Within DD-PBE0 on HSE06 geometries, the S–vacancy pair (S_Si–V_Si) in diamond cubic Si (charge +1, spin 1/2, about Cs symmetry, nucleus: Si with 4 Si at 2.34 to 2.38 Å, 5.91 Å from the atom with the most spin, mean of 2 alike) (remark: the isotropic part lacks core polarization) is found to have an isotropic hyperfine constant a(²⁹Si) of -17.9 MHz and an axial spin-dipolar term b of the ²⁹Si A-tensor (A∥ = a_iso + 2b) of -3.49 MHz.

Within binary-encounter-Bethe (BEB) theory on Hartree-Fock orbitals with an ωB97M-V threshold, gaseous Ru(CO)2(PMe3) (name: dicarbonyl(trimethylphosphine)ruthenium) (remark: not checked against measurements; Hartree-Fock's electronic state may differ from DFT's) is found to have a maximum total electron-impact ionization cross section of 23.8 Å² and an incident electron energy at maximum ionization cross section of 78 eV.

Within HSE06 on r2SCAN geometries, an In atom (with a share of the trapped electrons; neighbours O at 2.17, 2.21, 2.25 and 2.27 Å; nearest metal Ga at 2.74 Å; 1.7 Å from the defect) at an O vacancy (charge 0; the missing O was bonded to 1 In, 1 Ga and 2 Zn; nearest metals In at 1.7 Å, Ga at 1.7 Å, Zn at 2.4 Å, Zn at 2.8 Å and In at 3.6 Å) in InGaZnO4 with an amorphous structure (remark: such values missed their lab check, which had only other elements; a learned potential made the glass) is found to have a ¹¹⁵In NQCC (C_Q) of 157 MHz and a ηQ of 0.60.

Within HSE06-D3(BJ)//r2SCAN+rVV10, the etch step (*O)3Si(CH3) + HCl(g) → (*O)3SiCl + CH4(g) (HCl replacing CH3) on a-SiO2 with 4.1 Si-CH3 groups/nm² (Si site with initial Si-O bond lengths of 1.61, 1.64 and 1.66 Å and Si-C of 1.84 Å, cleavage of the 1.84 Å bond, 1.45 nm² surface cell) (remark: may include the release of crowding strain; one patch of a glass that a learned potential made; one site of one small amorphous model) is found to have a calculated electronic gap of the thin product slab (surface states included, no gas-phase products present) of 6.86 eV, a highest occupied orbital energy ε_HOMO of the slab relative to E_vac (post-step, any volatile product removed) of -8.08 eV and a lowest unoccupied orbital energy ε_LUMO of the slab relative to E_vac (post-step, any volatile product removed) of -1.22 eV.